| Crystal | Symmetry | Case | Functional | Remark | Substitutional energy [eV] |
|---|---|---|---|---|---|
| Al₄Ga₃Sr₂Zn | P4̄m2, no. 115 | substitutional Au impurity at the Ga site (4-fold site), 1 out of 12 | PBEsol | - | -0.73 |
| BiCu₂O₂Se₂Y | P4mm, no. 99 | substitutional Br impurity at the Se site (site 1 of 2), 1 out of 8 | HSE06 | doubtful: the cell, or its vacuum, may be too small for this result | 1.25 |
| CuOSeY | P4/nmm, no. 129 | substitutional Ni impurity at the Cu site, 1 out of 8 | PBEsol | - | 0.53 |
| Cl₂PRh | - | substitutional Si impurity at the P site in a sheet, 1 out of 9 | HSE06 | doubtful: the cell's symmetry or starting geometry may have kept it from a lower structure | 1.24 |
| orthorhombic KNbO₃ | - | substitutional Ta impurity at the Nb site, 1 out of 8 | optB88-vdW | doubtful: it includes the strain energy of another functional's geometry | -0.56 |
| PtSrZn | Pnma, no. 62 | substitutional Pd impurity at the Pt site, 1 out of 8 | HSE06 | - | 0.39 |
| CrLi₂NaO₄ | I4̄2m, no. 121 | substitutional Mg impurity at the Na site, 1 out of 4 | PBEsol | - | -0.66 |
| GaPd₂RhSc₄ | R3̄m, no. 166 | substitutional Al impurity at the Ga site, 1 out of 4 | HSE06 | - | 0.42 |
| Ta2MoSi2C5 | P3m1 | Al substituting for Si (site 1 of 2), 1 in 8 | r2SCAN | - | -0.58 |
| AuCuSn2 | P3m1 | Cd substituting for Sn (site 1 of 8), 1 in 24 | HSE06 | doubtful | 0.05 |
| CuO | P42/mmc | Cr substituting for Cu, 1 in 16 | PBEsol | - | -1.64 |
| beta-Ge₃N₄ | P6₃/m, no. 176 | substitutional Fe impurity at the Ge site, 1 out of 18 | MACE-MPA-0 (machine-learned potential) | - | 1.81 |